Calculated properties

RPBE run on diffusion of the interstitial H along the coincidence interface of B20 CoSi(001) with Ti-terminated TiN(111), commensurate 6:15 interface supercell, rotated 0°, TiN strained 1.5%/-2.4% (remark: the same calculation in r2SCAN missed its lab check; an idealized interface; not relaxed in its magnetic state; the interface was relaxed in a higher electronic state) finished: migration barrier (along [100]) = 0.77 eV, migration barrier (along [010]) = 0.86 eV, migration barrier in the easiest direction minus the bulk's = -0.08 eV, migration barrier in the easiest direction minus the bulk's, plus the segregation energy = -1.17 eV
PBEsol run on BN in F-43m, Hf migration by the vacancy mechanism, path: the lowest for long-range travel, on B's site, paired with a vacancy of B, charge -2 (remark: not checked against measurements) finished: migration barrier = 4.83 eV, migration volume (positive if pressure raises the barrier) = 1.0 Å³, slope of the migration barrier with tensile biaxial strain in the (001) plane (minimum over orientations) = -148 meV/%, slope of the migration barrier with tensile biaxial strain in the (001) plane (maximum over orientations) = 177 meV/%, slope of the migration barrier with tensile strain under uniaxial stress along [110] (minimum over orientations) = -231 meV/%, slope of the migration barrier with tensile strain under uniaxial stress along [110] (maximum over orientations) = 214 meV/%